Calculated properties

HSE06 on r2SCAN+rVV10 geometries predicts that a freestanding HfO$_{2}$ membrane with (110) faces and 2 cation layers, derived from the tetragonal P42/nmc polymorph (2 adsorbed H$_{2}$O per face per 26 Å² surface unit cell, indices based on a 3.6 × 3.6 × 5.2 Å unit cell) (remark: not checked against measurements) has a total energy referenced to the bulk monoclinic (P21/c) crystal and isolated H$_{2}$O molecules at T = 0 K of 48.3 meV per cation and a parent bulk phase energy with the monoclinic (P21/c) bulk set to zero of 154.7 meV per cation.